amorphous In-Ga-O with In:Ga = 1:2, O atom (bonded to 1 In and 3 Ga; 3.41 Å from the defect) at interstitial H (charge +1; as a hydroxyl; nearest metals Ga at 2.2 Å, Ga at 2.4 Å, Ga at 2.7 Å, Ga at 2.7 Å and Ga at 2.8 Å) by LAK on r2SCAN geometries (remark: such values missed their lab check; a learned potential made the glass; includes a lasting rearrangement of the glass) => ¹⁷O quadrupolar coupling constant C_Q 2.84 MHz
gaseous SnHI2, name: hydridodiiodotin by binary-encounter-Bethe (BEB) theory on G0W0 levels//ωB97X-D3(BJ) (remark: not checked against measurements) => Maxwellian-averaged ionization rate coefficient at an electron temperature of 2 eV 1e-15 m³/s, Maxwellian-averaged ionization rate coefficient at an electron temperature of 3 eV 7e-15 m³/s, Maxwellian-averaged ionization rate coefficient at an electron temperature of 5 eV 3.7e-14 m³/s, Maxwellian-averaged ionization rate coefficient at an electron temperature of 10 eV 1.5e-13 m³/s
the aqueous conversion of [Ca(C2H3O2)(OH)(H2O)4] (capped octahedral, singlet, ligand bound by 2 carboxyl O) to [Ca(C2H3O2)(OH)(H2O)5] (capped trigonal prismatic, singlet, ligand bound by 1 carboxyl O), balanced by liquid water; ligand, in any protonation state: acetate by ωB97M-V/SMD//B3LYP-D4 with 12 explicit outer waters and a learned potential's vibrations (remark: not checked against measurements; unsure by about 10 kJ/mol) => ΔG° at 25 °C 26.0 kJ/mol
bare ruthenium (0001) substrate, band of the Ta-N stretch of N bonded to two C and Ta (2 modes per cell) at the reacting site after the step Ta(NMe2)5 → Ta(NMe2)4* + NMe2*, 1.0 nm² cell by PBEsol (remark: another conformer than in r2SCAN+rVV10; the product may have lower forms) => mean internuclear distance r of the bonds taking part in the stretch 2.079 angstrom
amorphous multicomponent oxide with In, Ga and Zn cations in a mole ratio of 5:1:6, O atom (bonded to 2 In, 1 Ga and 1 Zn; 2.64 Å from the defect) at an O vacancy (charge 0; the missing O was bonded to 1 In, 1 Ga and 2 Zn; nearest metals Ga at 1.4 Å, Zn at 1.6 Å, Zn at 1.7 Å, In at 2.7 Å and Zn at 3.3 Å) by r2SCAN (remark: such values missed their lab check; a learned potential made the glass) => ¹⁷O quadrupolar coupling constant C_Q 3.47 MHz, electric field gradient asymmetry parameter 0.61
interstitial hydrogen in amorphous indium–gallium–tin–zinc oxide, In:Ga:Sn:Zn = 2:1:1:2, 145-atom sample no. 2 by HSE06 (remark: a learned potential made the glass; not checked against measurements; the RPA puts such levels lower in energy) => E_CBM − ε(+1/-1) for the lowest-energy site at each q (hydride only at q = -1) -1.25 eV
sphalerite-type ZnS(110), clean surface, etch step *SH + *SH → *S + H2S(g) (H2S forming from SH and a neighbouring SH; once the site has reacted with 2 HF), 1.22 nm² cell by rev-vdW-DF2//r2SCAN+rVV10 (remark: not checked against measurements; the initial surface has a lower form; the initial surface may have a lower form) => net reaction energy after product desorption -0.02 eV, energy change of the surface reaction up to the adsorbed products, without desorption -0.69 eV
tetragonal Al3Nb [I4/mmm], vacancy-mediated Y diffusion, on Al's site, paired with a vacancy of Al by r2SCAN => m_Y at the TS 0 μ_B, saddle-point relaxation volume 15.2 Å^3, nearest yttrium-aluminum distance at the transition state 2.81 angstrom, nearest yttrium-niobium distance at the transition state 2.89 angstrom